First-principles data

[r²SCAN+rVV10//rev-vdW-DF2] reaction TiCp2* → Ti(cyclo[CCHCHCHCH])(Cp)* + H* on Si-terminated C54-TiSi2(111) (remark: the same calculation in rev-vdW-DF2 missed its lab check): activation barrier from the adsorbed reactant = 0.61 eV
[optB88-vdW//rev-vdW-DF2] formation of HCHO* and H* from CH3O* on the Mo/N-terminated β-Mo2N(001) slab (remark: the same calculation in rev-vdW-DF2 missed its lab check): activation barrier from the adsorbed reactant = 0.81 eV